Calculated properties

Task: estimate the harmonic transition-state theory on r2SCAN+rVV10//rev-vdW-DF2 result for H atom transfer from adsorbed SiHCl to the Si-terminated NbSi2(10-12) surface, leaving SiCl* (remark: the same calculation in rev-vdW-DF2 missed its lab check on barriers).
Answer: log10(k_f/s⁻¹) at 200 °C 12.9, log10(k_f/s⁻¹) at 300 °C 13.0, log10(k_f/s⁻¹) at 400 °C 13.0 and log10 of the reverse rate constant in s⁻¹ at 300 °C, per site at unit coverages 8.7

Q: What does scalar-relativistic MP2 give for an isolated Zn⁰–Rh⁰ atom pair (collision: head-on, energy: CM frame, electronic state: lowest found) (remark: not checked against measurements)?
A: The classical turning point at 1 eV is 1.826 Å, the classical turning point at 3 eV is 1.726 Å, the classical turning point at 10 eV is 1.545 Å, the classical turning point at 30 eV is 1.324 Å, the classical turning point at 100 eV is 1.067 Å and the classical turning point at 300 eV is 0.834 Å.

Task: estimate the LAK on r2SCAN geometries result for a hydroxyl's H at interstitial H (charge +1) in a-InGaZnO4 obtained at a quenching rate of 3 K ps⁻¹ (remark: such values missed their lab check, which had only other elements; a learned potential made the glass; some sites include a lasting rearrangement of the glass).
Answer: size of the quadrupole coupling C_Q of ²H (mean over the 3 sites where its O is bonded to 1 In, 1 Ga and 1 Zn) 0.235 MHz, site-averaged ²H NMR quadrupolar coupling magnitude C_Q (3 sites whose oxygen is bonded to 1 indium and 1 zinc neighbours) 0.241 MHz and site-averaged ²H NMR quadrupolar coupling magnitude C_Q (4 sites whose oxygen is bonded to 1 indium and 2 zinc neighbours) 0.218 MHz

Q: What does r2SCAN+rVV10 give for polar o-ZrO2 with 3.12% of the cations replaced by Ca and 1.56% of the O sites left vacant as compensation ((111) film, biaxial strain ε = +3%, one quasi-random cation arrangement in a Zr31CaO63 cell)?
A: The ρ is 5.729 g/cm^3 and the effective polar phonon wavenumber is 256 cm⁻¹.